DFT results

[r2SCAN+rVV10] amorphous HfO2 with 6.7 OH per nm², reaction O-[C6H15Si]* + HfCl4 → O-HfCl3* + [C6H15Si]Cl at a full inhibitor layer of butyl(dimethylamino)dimethylsilane (bound by SiMe2(nBu)(NMe2) + H* → SiC6H15* + C2H7N; 2.5 per nm²), 1.19 nm² cell (remark: one patch of a glass that a learned potential made): atoms-in-molecules (AIM) charge of the reacting O atom at the transition state = -1.39 e, atoms-in-molecules (AIM) charge of the reacting Si atom at the transition state = 2.88 e, atoms-in-molecules (AIM) charge of the reacting Hf atom at the transition state = 2.46 e, atoms-in-molecules (AIM) charge of the reacting Cl atom at the transition state = -0.69 e